First-principles data

## orthorhombic SnAg2S2Te [Cmc2_1]
HSE06 hybrid DFT results
unit-cell edge length a: 12.51 Å
cell length b: 7.428 Å
c: 7.110 Å
crystal density: 5.290 g/cc
mean nearest-neighbor separation: 2.507 Å
distance from sulfur to the closest atom in its first coordination shell: 2.378 Å

## Zr2Sn3Se10 [C2/m], -0.8% uniaxial strain along [010]
r2SCAN+D3(BJ) results
unit-cell edge length a: 14.09 Å
cell length b: 3.774 Å
c: 14.72 Å
crystal density: 5.640 g/cc
mean nearest-neighbor separation: 2.674 Å
distance from zirconium to the closest atom in its first coordination shell: 2.644 Å

## monoclinic yttrium scandium carbide (Y3Sc3C2) [C2]
r2SCAN meta-GGA results
unit-cell edge length a: 6.060 Å
cell length b: 10.57 Å
c: 6.057 Å
crystal density: 3.916 g/cc
mean nearest-neighbor separation: 2.354 Å
β (conventional cell): 111.5 deg

## Ge6SnSi3C6 [Pm]
HSE06 hybrid DFT results
unit-cell edge length a: 5.843 Å
cell length b: 6.830 Å
c: 5.920 Å
crystal density: 5.274 g/cc
mean nearest-neighbor separation: 2.004 Å
β (conventional cell): 108.7 deg

## rhombohedral platinum nickel fluoride (PtNiF2) [R-3m], +2.4% (0001) biaxial strain
r2SCAN+rVV10 results
unit-cell edge length a: 2.814 Å
c: 25.45 Å
crystal density: 8.326 g/cc
mean nearest-neighbor separation: 2.180 Å
distance from fluorine to the closest atom in its first coordination shell: 1.968 Å
distance from fluorine to the furthest atom in its first coordination sphere: 1.968 Å

## 2H beta-GaSe, -0.5% strain applied along the [0001] axis
HSE06+D3 results
unit-cell edge length a: 3.761 Å
c: 16.30 Å
crystal density: 4.945 g/cc
mean nearest-neighbor separation: 2.453 Å
distance from gallium to the closest atom in its first coordination shell: 2.448 Å
distance from gallium to the furthest atom in its first coordination sphere: 2.458 Å
experimental value: unstrained GaSe (hexagonal, P63/mmc): density 5.03 g/cm³; unstrained GaSe (β (GaS type), P63/mmc): a = 3.755 Å (β assignment uncertain)

## monoclinic Ni2PdPtSiGe3 [Pm], -1.6% strain applied along the [001] axis
r2SCAN meta-GGA results
unit-cell edge length a: 5.533 Å
cell length b: 3.536 Å
c: 5.888 Å
crystal density: 9.585 g/cc
mean nearest-neighbor separation: 2.366 Å
distance from germanium to the closest atom in its first coordination shell: 2.318 Å

## monoclinic SnY4SbS2 [P2/m], -2.4% (010) biaxial strain
r2SCAN meta-GGA results
unit-cell edge length a: 7.035 Å
cell length b: 4.244 Å
c: 7.062 Å
crystal density: 5.516 g/cc
mean nearest-neighbor separation: 2.838 Å
distance from sulfur to the closest atom in its first coordination shell: 2.787 Å

## trigonal Pb2Sn4STe5 [P3m1], -1.5% strain applied along the [11-20] axis
HSE06 hybrid DFT results
unit-cell edge length a: 4.524 Å
c: 21.95 Å
crystal density: 6.792 g/cc
mean nearest-neighbor separation: 3.006 Å
distance from sulfur to the closest atom in its first coordination shell: 2.791 Å
distance from sulfur to the furthest atom in its first coordination sphere: 3.323 Å

## monoclinic intermetallic Pd4Cu3Sn2 [C2/m], -2% (100) biaxial strain
r2SCAN meta-GGA results
unit-cell edge length a: 8.478 Å
cell length b: 3.995 Å
c: 8.034 Å
crystal density: 10.72 g/cc
mean nearest-neighbor separation: 2.626 Å
distance from tin to the closest atom in its first coordination shell: 2.621 Å

## hexagonal intermetallic ReIr3 [P6_3/mmc]
DFT (PBEsol) results
unit-cell edge length a: 5.471 Å
c: 4.353 Å
crystal density: 22.45 g/cc
mean nearest-neighbor separation: 2.687 Å

## trigonal intermetallic Fe2Sn [P-3m1], FM state
DFT (PBEsol) results
unit-cell edge length a: 4.254 Å
c: 5.229 Å
crystal density: 9.336 g/cc
mean nearest-neighbor separation: 2.561 Å